Simulation summary

formula & space group & theory & result \\
\hline
CaCuRhO4 & Imma & DFT-r2SCAN & log moment slope with log volume 3.38; hydrostatic bulk modulus 117 GPa \\
ZnNiPt2O6 & Cmmm & r2SCAN+U & electron density of states mass 7.5 m_e; effective density of conduction states at 300 K 5.1e+20 per cm³; distance to the next conduction band 0.04 eV; hole mass 1.2 m_e; hole density of states mass 1.2 m_e; effective density of valence states at 300 K 3.2e+19 per cm³ \\
CoPO4 & C222_1 & r2SCAN+U & Neel temperature 56 K; mean field temperature 76 K; Curie Weiss temperature -76 K; magnon bandwidth 9.9 meV; fastest magnon speed 4.9 km/s; slowest magnon speed 3.0 km/s \\
TmNiSn & Pnma & DFT-r2SCAN & unscreened plasma energy of free electrons 3.74 eV; least unscreened plasma energy over polarisations 3.35 eV; lowest plasmon 14.99 eV; sunlight absorbed by an opaque piece 49 %; daylight through a 10 nm film 33 %; width of hyperbolic range 0.00 eV \\
Cs2HfCl4F2 & C2/m & r2SCAN+rVV10 shifted to the HSE06 gap & refractive index at 589 nm (at 49° from c) 1.65; refractive index at 589 nm (along b) 1.74; refractive index at 589 nm (at 38° from a) 1.74 \\
Sc6RhSn2 & P-62m & DFT-r2SCAN & plasma frequency 2.80 eV; rms Fermi velocity 3.23 ×10⁵ m/s; resistivity times mean free path 22.8 ×10⁻¹⁶ Ω m²; lowest plasma frequency 1.47 eV; highest plasma frequency 4.37 eV; resistivity times mean free path along best axis 9.98 ×10⁻¹⁶ Ω m² \\
ordered Rb1.5Na0.5S & Ibam & r2SCAN+rVV10 & hole mass (along c) 3.1 m_e; hole mass (along a) 4.8 m_e; hole mass (along b) 14 m_e \\
Ag2AuSb & I4/mmm & DFT-r2SCAN & reflectance (450 nm) 59 %; reflectance (550 nm) 69 %; reflectance (633 nm) 75 %; reflectance (650 nm) 75 % \\